Simulation summary

Cd8Se3Te5 [Cm, #8], manganese atom occupying a cadmium lattice site (Mn_Cd) (site 5 of 5), 1 in 16 by rMS-RPBEl → total spin moment m_s of the cell 4.997 μ_B, max. atomic spin moment m_s 4.390 μ_B